{"compound": "amorphous InGaZnO4 (a-InGaZnO4)", "system": "12 O atoms (those within 4 Å of the defect) at an O vacancy (charge +2; the missing O was bonded to 1 In, 1 Ga and 1 Zn; nearest metals Ga at 2.1 Å, Zn at 2.1 Å, In at 2.5 Å, Ga at 3.0 Å and Zn at 3.4 Å)", "method": "r²SCAN", "remark": "not checked against measurements; a learned potential made the glass; without the cell's charged background, about 0.2 eV higher per unit of positive charge", "average O 1s XPS binding-energy shift (initial-state approximation, referenced to the same atoms without the defect) [eV]": 0.34}